RuAsS [P2_1/c], at the lattice parameters of RuAsSe
functional: PBEsol
remark: without LO-TO splitting
highest optical phonon frequency at Γ: 398 cm-1

AgPt [Pm-3m]
functional: BEEF-vdW
remark: without LO-TO splitting
highest optical phonon frequency at Γ: 160 cm-1

CsNaPtH2 [R3m]
functional: SevenNet-l3i5 (machine-learned potential)
remark: doubtful: it relaxed to a cell whose proportions differ from the given one's by over 8%; without LO-TO splitting
highest optical phonon frequency at Γ: 2527 cm-1

Sn2OF2 [C2/m]
functional: rVV10
remark: without LO-TO splitting
highest optical phonon frequency at Γ: 587 cm-1

WHg3N4 [I-42m]
functional: r2SCAN
remark: without LO-TO splitting
highest optical phonon frequency at Γ: 859 cm-1

PbAuLa [P6_3mc]
functional: PET-OMAD-S (machine-learned potential)
remark: without LO-TO splitting
highest optical phonon frequency at Γ: 127 cm-1

Sc6Al2CO [Fm-3m]
functional: SevenNet-0 (machine-learned potential)
remark: without LO-TO splitting
highest optical phonon frequency at Γ: 495 cm-1

Al4Fe5Si [P4/mmm], (110) plane strained biaxially by -3%
functional: PBEsol
remark: without LO-TO splitting
highest optical phonon frequency at Γ: 424 cm-1

Hg2ZnSeTe2 [Imm2], -1.2% uniaxial strain along [100]
functional: Stillinger-Weber (force field)
remark: without LO-TO splitting
highest optical phonon frequency at Γ: 295 cm-1

TiSc2N [Immm]
functional: r2SCAN
remark: without LO-TO splitting
highest optical phonon frequency at Γ: 547 cm-1

ScAuO2 [P63/mmc], -1% biaxial strain in the (0001) plane
functional: PBEsol
remark: without LO-TO splitting
highest optical phonon frequency at Γ: 695 cm-1

Hf2CrAuC [P4/mmm], at 4 GPa
functional: PBEsol
remark: without LO-TO splitting
highest optical phonon frequency at Γ: 814 cm-1